Simulation summary

alpha-Al2O3 [R-3c], C on Al's site next to Ca on Al's site, charge +1, spin 1/2, about C1 symmetry by DD-PBE0 on HSE06 geometries (remark: a lower, rearranged state exists) => net spin on all the Al atoms -0.01 electrons, net spin on all the C atoms 0.00 electrons, net spin on all the Ca atoms 0.02 electrons, net spin on all the O atoms 0.99 electrons
hafnon (hafnium silicate), F_O-Al_Si, charge +1, spin 1/2, about C1 symmetry by DD-PBE0 on HSE06 geometries => net spin on all the Al atoms 0.00 electrons, net spin on all the F atoms 0.00 electrons, net spin on all the Hf atoms -0.02 electrons, net spin on all the O atoms 1.02 electrons, net spin on all the Si atoms 0.00 electrons
2H-aluminum nitride, V_Al-Sc_Al, charge -2, spin 1/2, about C1 symmetry by PBEsol on HSE06 geometries => net spin on all the Al atoms 0.03 electrons, net spin on all the N atoms 0.97 electrons, net spin on all the Sc atoms 0.00 electrons
hexagonal gallium nitride, Ca_Ga-Al_Ga, charge 0, spin 1/2, about C1 symmetry by DD-PBE0 on HSE06 geometries => net spin on all the Al atoms 0.00 electrons, net spin on all the Ca atoms 0.04 electrons, net spin on all the Ga atoms -0.02 electrons, net spin on all the N atoms 0.98 electrons
hexagonal boron nitride, B_N-Al_B, at the measured lattice, charge +3, spin 1/2, about Cs symmetry by DD-PBE0 on HSE06 geometries => net spin on all the Al atoms 0.11 electrons, net spin on all the B atoms 0.68 electrons, net spin on all the N atoms 0.21 electrons
zircon-type ZrSiO4, Y_Zr-Al_Si, charge -1, spin 1/2, about Cs symmetry by PBEsol on HSE06 geometries => net spin on all the Al atoms -0.01 electrons, net spin on all the O atoms 1.03 electrons, net spin on all the Si atoms 0.00 electrons, net spin on all the Y atoms 0.00 electrons, net spin on all the Zr atoms -0.02 electrons
C [Fd-3m], Al on C's site next to Mg on C's site, charge 0, spin 1/2, about Cs symmetry by PBEsol on HSE06 geometries => net spin on all the Al atoms 0.04 electrons, net spin on all the C atoms 0.95 electrons, net spin on all the Mg atoms 0.01 electrons
tetragonal SrTiO3 [I4/mcm], Al on Ti's site next to a vacancy of O, charge +2, spin 1/2, on the O site with 4 Sr and 2 Ti at a mean 2.49 Å, about C1 symmetry by HSE06 (remark: some of the distortion may be the host's own) => net spin on all the Al atoms -0.01 electrons, net spin on all the O atoms 1.04 electrons, net spin on all the Sr atoms -0.01 electrons, net spin on all the Ti atoms -0.02 electrons
MgO [Fm-3m], Al on Mg's site next to N on O's site, charge +1, spin 1/2, about C2v symmetry by r²SCAN on HSE06 geometries => net spin on all the Al atoms -0.01 electrons, net spin on all the Mg atoms 0.05 electrons, net spin on all the N atoms 0.76 electrons, net spin on all the O atoms 0.20 electrons
monoclinic hafnium oxide, Nb_Hf-Al_Hf, charge +1, spin 1/2, about C1 symmetry by DD-PBE0 on HSE06 geometries (remark: a lower, rearranged state exists) => net spin on all the Al atoms -0.01 electrons, net spin on all the Hf atoms -0.02 electrons, net spin on all the Nb atoms 0.00 electrons, net spin on all the O atoms 1.03 electrons
orthorhombic disilicon dinitride oxide (Si2N2O) [Cmc2_1], Al_Si-Al_Si, charge 0, spin 1, about C1 symmetry by HSE06 => net spin on all the Al atoms -0.01 electrons, net spin on all the N atoms 1.88 electrons, net spin on all the O atoms 0.12 electrons, net spin on all the Si atoms 0.00 electrons
monoclinic zirconia, Ta_Zr-Al_Zr, charge -1, spin 1/2, about C1 symmetry by PBEsol on HSE06 geometries => net spin on all the Al atoms 0.00 electrons, net spin on all the O atoms 0.28 electrons, net spin on all the Ta atoms 0.44 electrons, net spin on all the Zr atoms 0.27 electrons
α-quartz SiO2 [P3221], Al on Si's site next to interstitial Na, charge +1, spin 1/2, about C1 symmetry by r²SCAN on HSE06 geometries (remark: HSE06, which gave the structure, may spread the hole too far) => net spin on all the Al atoms -0.01 electrons, net spin on all the Na atoms 0.00 electrons, net spin on all the O atoms 1.03 electrons, net spin on all the Si atoms -0.01 electrons
cubic yttrium oxide [Ia-3], Ca_Y-Al_Y, charge 0, spin 1/2, on the Y site with 6 O at a mean 2.28 Å and the Y site with 6 O at a mean 2.28 Å, about C1 symmetry by PBEsol on HSE06 geometries (remark: a lower, rearranged state exists) => net spin on all the Al atoms -0.01 electrons, net spin on all the Ca atoms 0.00 electrons, net spin on all the O atoms 1.03 electrons, net spin on all the Y atoms -0.02 electrons